B19 MoPt, sheared by +2.4% between the [010] and [001] axes
functional: r²SCAN
mean distance to the nearest neighbour: 2.729 Å
shortest distance from Pt to its first shell of neighbours: 2.729 Å
longest distance from Pt to its first shell of neighbours: 2.858 Å

cubic YCu$_{2}$In (Fm$\bar{3}$m), in the HfCu$_{2}$In lattice
functional: r²SCAN
mean distance to the nearest neighbour: 2.749 Å
mean distance from the Y site to its 8 nearest neighbours: 2.749 Å

Mn2Ru4Al3In3 (I4/mmm), on the lattice of Mn2Fe4Al3In3
functional: r²SCAN
remark: doubtful: two programs disagree under PBEsol
mean distance to the nearest neighbour: 2.673 Å
mean distance from the Ru site to its 12 nearest neighbours: 2.731 Å

InAl2NAs2 (Imm2), -2.25% biaxial strain in the (100) plane, other dimensions held
functional: HSE06
mean distance to the nearest neighbour: 2.099 Å
shortest distance from N to its first shell of neighbours: 1.846 Å
longest distance from N to its first shell of neighbours: 1.846 Å